Ni4N [Pm-3m], +1.2% biaxial strain in the (001) plane by PBEsol -> calculated band gap 0.00 eV
RuCu3Al4 [P4/mmm] by HSE06 -> lowest optical phonon at the zone centre (negative if imaginary) 93.54 cm⁻¹